First-principles data

Within PET-MAD-S 1.6 (machine-learned potential), Hg2InGa4 (space group C2/m) is found to have a G_VRH of 6.92 GPa, a Hill-averaged Young's modulus of 19.80 GPa, a νH of 0.430, a longitudinal acoustic velocity (polycrystalline average) of 2.525 km s⁻¹, an isotropic aggregate VS of 0.885 km s⁻¹ and a Debye temperature ΘD from the average sound velocity of 108.0 K.
Within EAM (force field), rhombohedral Cu2PtCo2 (space group R-3m) is found to have a G_VRH of 46.66 GPa, a Hill-averaged Young's modulus of 127.0 GPa, a C11 of 231.5 GPa, a C12 of 120.3 GPa, a C13 of 101.0 GPa and a C33 of 257.6 GPa.
orthorhombic ordered Cd0.5Hg0.25Zn0.25Se (space group Imm2) was studied in Stillinger-Weber (force field), where its G_VRH equals 27.91 GPa, its Hill-averaged Young's modulus equals 71.96 GPa, its maximum zone-centre phonon frequency ω_max of the modelled cell equals 301.2 cm-1, its ΔE relative to the Amm2 configuration equals -0.876 meV/atom, its νH equals 0.289 and its longitudinal acoustic velocity (polycrystalline average) equals 3.858 km s⁻¹.
tetragonal ordered In0.25Al0.75P (space group I4/mmm) was studied in GFN1-xTB (tight binding), where its G_VRH equals 36.35 GPa, its Hill-averaged Young's modulus equals 96.26 GPa, its C11 equals 193.5 GPa, its C12 equals 36.75 GPa, its C13 equals 42.22 GPa and its C33 equals 191.0 GPa.